The reaction Hf(NEtMe)4 → HfC12H32N4(H)* (in which the surface's O-H bond parts, with what it took from the surface in brackets; Hf(NEtMe)4 = tetrakis(ethylmethylamido)hafnium) on amorphous HfO₂ with 6.7 OH per 100 Å² of surface (lateral cell area: 1.19 nm²) was studied in r2SCAN+rVV10 (remark: one patch of a glass that a learned potential made), where its N–H separation at the saddle point for the bond that forms equals 1.40 Å, its dTS(O–H) of the bond cleaved in the reaction equals 1.14 Å and its lower bound on the imaginary frequency of the transition state equals 465 cm-1.